First-principles data

* AsCuMg in P4/nmm, no. 129, (001)-oriented surface, 18.7 Å film: DFT-PBEsol mean distance to the closest neighbouring atom 2.591 Å, separation of the film's two opposite outermost atomic planes 16.25 Å, shortest interatomic distance d_min 2.519 Å
* Au2Bi2InSn in R3m, no. 160, (11-20)-oriented surface, 7.1 Å film: DFT-PBEsol mean distance to the closest neighbouring atom 2.844 Å, separation of the film's two opposite outermost atomic planes 4.916 Å, shortest interatomic distance d_min 2.736 Å
* alpha-cristobalite SiO2 in P41212, (001) surface, 5.3 Å film: DFT-PBEsol mean distance to the closest neighbouring atom 1.571 Å, separation of the film's two opposite outermost atomic planes 3.890 Å, shortest interatomic distance d_min 1.523 Å
* Au in Fm-3m, no. 225, (001)-oriented surface, 4.1 Å film: DFT-PBEsol mean distance to the closest neighbouring atom 2.843 Å, separation of the film's two opposite outermost atomic planes 1.981 Å, shortest interatomic distance d_min 2.843 Å
* BiGaO3 in R3c, no. 161, (11-20)-oriented surface, 8.3 Å film: DFT-PBEsol mean distance to the closest neighbouring atom 1.933 Å, separation of the film's two opposite outermost atomic planes 7.829 Å, shortest interatomic distance d_min 1.801 Å
* ZrV2N3 in P-3m1, (10-10) surface, 10.4 Å film: DFT-PBEsol mean distance to the closest neighbouring atom 1.983 Å, separation of the film's two opposite outermost atomic planes 9.325 Å, shortest interatomic distance d_min 1.834 Å
* GaN4Sc3 in I4/mmm, no. 139, (100)-oriented surface, 11.2 Å film: DFT-PBE mean distance to the closest neighbouring atom 2.173 Å, separation of the film's two opposite outermost atomic planes 8.934 Å, shortest interatomic distance d_min 2.112 Å
* HfS3Se3Sn2, isolated sheet: DFT-PBEsol mean distance to the closest neighbouring atom 2.597 Å, thickness d from the bottommost to the topmost atom 3.172 Å, lattice constant a 3.702 Å, lattice parameter b 19.37 Å, average distance from Sn to its 6 nearest neighbors 2.657 Å, average distance from Hf to its 6 nearest neighbors 2.579 Å